DFT results

Calculations on TaVIr₂O₈ [Immm, orthorhombic] with DFT-HSE06 yield a DOS near EF (about ±0.4 eV) of 0.118 states/eV per atom and a maximum local spin moment of 1.073 Bohr magnetons. Calculations on Hf4ZrS9Te [P3m1] (-1.5% uniaxial strain along [11-20]) with optB88-vdW yield a DOS near EF (about ±0.4 eV) of 0.173 states/eV per atom, a strain-induced change in total energy of 2.107 meV/atom and a σ (uniaxial, tension positive) of -1.990 GPa. With MS0, we obtain for GeSb₃ [R3̄m, rhombohedral] (remark: doubtful: it relaxed to a cell whose proportions differ from the given one's by over 8%) a DOS near EF (about ±0.4 eV) of 0.420 states/eV per atom and an enthalpy of mixing ΔH_mix with respect to pure R3̄m antimony and R3̄m germanium of 19.81 meV/atom. Calculations on TaMo₃Se₇Te [P3m1, trigonal] (P = 4.5 GPa) with r2SCAN+D3(BJ) yield a DOS near EF (about ±0.4 eV) of 0.215 states/eV per atom. Calculations on NbWRu₆Si₄ [I4/mmm, tetragonal] (+0.5% [001] uniaxial strain) with DFT-PBEsol yield a DOS near EF (about ±0.4 eV) of 0.514 states/eV per atom, a strain-induced change in total energy of 0.398 meV/atom and a σ (uniaxial, tension positive) of 1.532 GPa. Calculations on Pd₂PtSn [P4/mmm, tetragonal] with revTPSS yield a DOS near EF (about ±0.4 eV) of 0.361 states/eV per atom. Calculations on La₄Au₂Zn₃Ag₃ [Fmm2, orthorhombic] with r2SCAN+D3(BJ)-ATM yield a DOS near EF (about ±0.4 eV) of 0.684 states/eV per atom. With r2SCAN+SOC, we obtain for In₆N₂P₂SbAs [P1, triclinic] a DOS near EF (about ±0.4 eV) of 0.059 states/eV per atom. With vdW-DF3-opt2, we obtain for CoSn₂ (cobalt distannide) [I4/mcm, tetragonal] a DOS near EF (about ±0.4 eV) of 0.589 states/eV per atom. With DFT-r2SCAN, we obtain for Mg2HgO3 [Cmcm] a DOS near EF (about ±0.4 eV) of 0.050 states/eV per atom. Calculations on AlB₂N₂P [P3m1, trigonal] with HSE06+D3(BJ) yield a DOS near EF (about ±0.4 eV) of 0.050 states/eV per atom, a VRH shear modulus G of 55.41 GPa, a Hill-averaged Young's modulus of 140.6 GPa, a C11 of 532.3 GPa, a C12 of 151.9 GPa and a C13 of 4.12 GPa. With OFR2, we obtain for Ta₂Nb₂S₇Se [P3m1, trigonal] a DOS near EF (about ±0.4 eV) of 0.513 states/eV per atom. With r2SCAN+rVV10, we obtain for Nb₂MoRu₉ [P3̄m1, trigonal] a DOS near EF (about ±0.4 eV) of 1.001 states/eV per atom and a mixing energy relative to NbRu₃ and MoRu₃ in the Pm3̄m structure of -1.914 meV/atom. Calculations on ZrSi₂ (zirconium disilicide) [P2₁/m, monoclinic] with DFT-HSE06 yield a DOS near EF (about ±0.4 eV) of 0.233 states/eV per atom. With r2SCAN+rVV10, we obtain for L12 VNi₃ a DOS near EF (about ±0.4 eV) of 0.946 states/eV per atom, a spin polarization near the Fermi level of 76.24 % and a maximum local spin moment of 1.088 Bohr magnetons. With r2SCAN+rVV10, we obtain for V3ZnC2 [P63/mmc] a DOS near EF (about ±0.4 eV) of 0.532 states/eV per atom.